Calculated properties

At the HISS level, Ti<sub>4</sub>SnSiC<sub>2</sub> (space group P-6m2) shows a computed band gap of 0.00 eV. At the HSE06 level, Zr<sub>2</sub>Mn<sub>3</sub>In (space group R-3m) (at 5 GPa) shows a computed band gap of 0.00 eV.